Within r2SCAN ΔSCF, an O atom (neighbours Zn at 1.89 Å (which has 3 O), Zn at 1.98 Å (4 O), Zn at 2.13 Å (4 O), Zn at 2.15 Å (4 O); 1.61 Å from the defect) at an O vacancy (charge +2; the missing O was bonded to 4 Zn; nearest metals Zn at 1.9 Å, Zn at 1.9 Å, Zn at 2.1 Å, Zn at 2.3 Å and Zn at 3.4 Å) in non-crystalline In-Zn oxide of metal composition In:Zn = 1:5 (remark: not checked against measurements; a learned potential made the glass; includes a lasting rearrangement of the glass; without the cell's charged background, about 0.2 eV higher per unit of positive charge) is found to have an E_B(O 1s) − ⟨E_B(O 1s, defect-free film)⟩ of 0.64 eV.

gaseous SbMe2(NHtBu)⁻ (doublet, anion of: (tert-butylamido)dimethylantimony) was studied in ωB97X-D3(BJ) (remark: the ion is at best metastable), where its maximum Hirshfeld spin population on a single CH3 ligand equals 0.15 and its NHtBu Hirshfeld spin population equals 0.26.

Within DFT-HSE06, the complex formed by Y incorporated on the Al sublattice and a H interstitial defect in alpha-alumina (charge 0, spin 1/2, about C1 symmetry, nucleus: O with 3 Al at 1.83 to 1.96 Å, 1 H at 2.00 Å and 1 Y at 2.07 Å, 2.0 Å from the atom with the most spin) (remark: this charge is never the stable one) is found to have a ¹⁷O principal hyperfine coupling constant (smallest in magnitude) of -38.8 MHz, an intermediate-magnitude principal value of the ¹⁷O hyperfine tensor of -38.9 MHz, an oxygen-17 hyperfine interaction tensor eigenvalue farthest from zero of -63.8 MHz and a core correction A_1c to the ¹⁷O Fermi-contact hyperfine coupling of 5.78 MHz.

Within DD-PBE0, interstitial F in amorphous In-Ga-Zn oxide (In:Ga:Zn = 1:2:1) (at a site where it rests at charge -1 as a fluoride ion, with F bonded to Ga at 2.03 Å, In at 2.32 Å, In at 2.58 Å, Fermi level at the conduction band minimum, against ½F2) (remark: a learned potential made the glass; not checked against measurements; one site in one model) is found to have an E_f (q = -1) of -3.73 eV.

Substitutional Cr in cubic diamond (carbon) (charge 0, spin 1, about Td symmetry, nucleus: C with 4 C at 1.50 to 1.56 Å, 2.57 Å from the atom with the most spin, mean of 12 alike) was studied in r2SCAN on HSE06 geometries (remark: in a test radical the isotropic part was over 25% off the all-electron value), where its isotropic HFCC for ¹³C equals 15.5 MHz and its dipolar ¹³C hyperfine coupling constant T (A∥ = a_iso + 2T) equals 1.64 MHz.

GaP:C (F-43m, [C] = 1.5×10²¹ cm⁻³, 6.25% of the P sublattice) (periodic array of neutral dopants, at the undoped r2SCAN lattice) was studied in DFT-r2SCAN (remark: the same calculation in HSE06 missed its lab check), where its spin-orbit-induced change in the Drude effective mass of the dopant-free host with the same number of holes in rigid bands equals 3 %.

Si(OEt)4 adsorbed on W(110), with half a layer of O in threefold hollows (2×1) (coverage 0.88 per nm², intact) was studied in r2SCAN+rVV10 (remark: not checked against measurements), where its electronic adsorption energy ΔE_ads, exothermic negative equals -1.56 eV.

The reaction O-Al(OH)(OiPr)* + H2O → O-Al(OH)2* + iPrOH (co-reactant's ligand exchange; following O-H* + AlMe2(OiPr) → O-AlMe(OiPr)* + CH4 and then O-AlMe(OiPr)* + H2O → O-Al(OH)(OiPr)* + CH4; the grafted Al is bonded to one O and one OH of the surface) on α-cristobalite SiO2(101) with 4.9 single silanols per nm² (1.63 nm² cell) was studied in r2SCAN+rVV10, where its zero-point energy correction to the activation barrier from the adsorbed state equals -0.12 eV, its zero-point energy of the transition state relative to that of the isolated reactants equals -0.03 eV, its ΔZPE of adsorption prior to reaction equals 0.09 eV and its ΔE_ZPE of reaction, separated products minus separated reactants equals 0.07 eV.

Within ωB97M-V/SMD//B3LYP-D4, the intermediate in the aqueous cleavage of the Si-H bond of Si(SiH3)3-H (a cluster model of silicon) by OH⁻ (1 further explicit water, etchant at 1 mol/L, associative path; at this point: adduct) is found to have a Wiberg bond order between the central Si and the leaving H of 0.89, an intrinsic atomic orbital (IAO) charge on the Si center of 0.50 e, an IAO charge q(H) of the leaving atom of -0.16 e and a Si-O Wiberg bond order (new bond) of 0.49.

Vanadium (V, which isn't a vacancy) on Hf's site in HfO2 (space group P42/nmc) was studied in DD-RSH-CAM (remark: less sure for a partly filled d or f shell; this method missed its lab check), where its charge-state transition level (-2/-1) referenced to the VBM equals 5.34 eV and its charge-state transition level (-2/-1) under the CBM equals 2.01 eV.

Within B3LYP-D4/C-PCM, TS1 for Sn-O bond breaking between Sn(OH) and OSnOH in a SnO cluster model, by aqueous H2O2 with its O-O bond kept (3 further explicit waters, etchant at 1 mol/L, a path on which the metal first binds the new group; at this point: Sn-O forms, Sn-O breaks and H transfer) is found to have a d(Sn–O) for the bond to the leaving group of 2.208 Å, a magnitude of the unstable-mode frequency of 635 cm^-1, an internuclear distance of the nascent Sn–O bond of 2.478 Å and an entering group–reaction centre–leaving group angle of 78 deg.

Cu on Zn's site next to N on O's site in wurtzite ZnO (space group P63mc) (charge -1, spin 1/2, about C3v symmetry, nucleus: O with 4 Zn at 1.95 to 2.03 Å, 4.91 Å from the atom with the most spin, mean of 3 alike) was studied in r2SCAN on HSE06 geometries (remark: in a test radical the isotropic part was over 25% off the all-electron value), where its ¹⁷O isotropic hyperfine coupling constant equals -7.51 MHz and its anisotropic part b of the ¹⁷O hyperfine interaction (A∥ = a_iso + 2b) equals -1.51 MHz.

dissociation of adsorbed WO2Cl2 into WOCl2* and O* on Si-terminated WSi2(112) (tetragonal phase) bearing 4.8 CH3 per nm² (1.24 nm² cell) was studied in harmonic transition-state theory on optB88-vdW//rev-vdW-DF2 (remark: the same calculation in rev-vdW-DF2 missed its lab check on clean surfaces' barriers; the saddle has no imaginary mode on a rigid slab; the surface itself rearranges; the layer rearranges into a higher form than its reference, and a lower one may exist; may be too fast, as any rise to the separated fragments isn't counted), where its log10 of the reactive sticking coefficient at 300 °C, neglecting site blocking by the layer equals 0.0.

Within transition-state theory on PBEsol, an isolated Sb adatom at a close-packed step edge of Rh(100) (remark: the same calculation in r2SCAN+rVV10 missed its lab check on barriers) is found to have a rate constant k(25 °C) per path for hops along the step's lower edge of 130 s⁻¹, a rate constant k(100 °C) per path for hops along the step's lower edge of 16000 s⁻¹, a rate constant k(250 °C) per path for hops along the step's lower edge of 3.8e+06 s⁻¹ and a rate constant k(400 °C) per path for hops along the step's lower edge of 7.9e+07 s⁻¹.

cyclo[CH2CHCHCHCHCH] adsorbed on Ru(0001) precovered with 3.9 CO per nm² (1.02 nm² cell) was studied in optB88-vdW//rev-vdW-DF2 (remark: the same calculation in rev-vdW-DF2 missed its lab check on clean surfaces), where its ΔE_form (ref. CH4(g) and H2(g)) equals 4.01 eV and its E_ads − E_ads(clean surface), positive if weaker equals -0.04 eV.

Within DFT-r2SCAN, substitutional Re on the Cu site in amorphous Cu50Ta50 (mean over sites) (remark: a learned potential made the glass) is found to have a Bader charge of Re of -0.99 e, a Bader volume of Re of 18.2 Å^3, a m_Re of 0 Bohr magnetons and a NN distance around Re of 2.53 Å.